Calculated properties

cubic CuAuLaCa in F-43m
functional: PBEsol
θD from the mean sound velocity: 205.7 K

rhombohedral GeHfO₃ in R3m
functional: PBEsol
θD from the mean sound velocity: 360.3 K